ωB97M-V/SMD//B3LYP-D4 with no outer waters gives [TaBr(OH)$_{4}$(H$_{2}$O)]⁰(aq) (distorted coordination octahedron, total spin 0) a Wiberg index W_Ta–Br of 0.52, a lowest Wiberg index between tantalum and a hydroxo ligand of 0.91, a largest Ta–hydroxide Wiberg bond order of 0.96 and a Ta–OH₂ bond order (Wiberg) of 0.27.